{"compound": "quartz (silica)", "space_group": "P3₂21", "system": "(0001) slab, slab thickness = 5.5 Å", "method": "GGA-PBEsol", "calculated band gap [eV]": 3.48, "lab value": "bulk SiO2 (quartz, P3121): band gap = 9.0 eV (approximate)"}
{"compound": "ordered Sn₀.₅Si₀.₅O₂(110) surface", "space_group": "C222₁", "system": "slab thickness = 5.1 Å", "method": "r2SCAN meta-GGA", "calculated smallest direct gap [eV]": 3.632}
{"compound": "ordered GaSe₀.₅S₀.₅", "space_group": "R3m", "system": "nanosheet, 3-layer", "method": "r²SCAN+rVV10", "remark": "doubtful", "ionization energy [eV]": 5.47}
{"compound": "alpha-molybdenum trichloride", "space_group": "C2/m", "system": "nanosheet, 1-layer slab", "method": "DFT-LDA", "net moment [μB/atom]": 0.25}
{"compound": "HfZrGeTiO₈", "space_group": "I4̄", "system": "niobium on the hafnium site, substituted fraction x = 1/4", "method": "GGA-PBEsol", "lattice constant a [Å]": 4.901, "lattice constant c [Å]": 10.39, "mean distance from the doped site to its 8 nearest neighbours [Å]": 2.157, "change in volume per atom [%]": -0.477}
{"compound": "In₅GaSe₆", "space_group": "Cm", "system": "nanosheet, 1-layer slab", "method": "r²SCAN+D3(BJ)", "mean distance to the nearest neighbour [Å]": 2.594, "height between the outermost atoms [Å]": 5.423, "lattice constant a [Å]": 3.967, "lattice constant b [Å]": 20.64}
{"compound": "ordered Hf₀.₅Ti₀.₅O₂(100) surface", "space_group": "C2/m", "system": "slab thickness = 15.4 Å", "method": "r²SCAN+rVV10", "ionization energy [eV]": 6.24}
{"compound": "ordered InP₀.₂As₀.₈(112̄0) surface", "space_group": "R3m", "system": "slab thickness = 8.6 Å", "method": "r2SCAN meta-GGA", "surface energy [J/m2]": 0.58}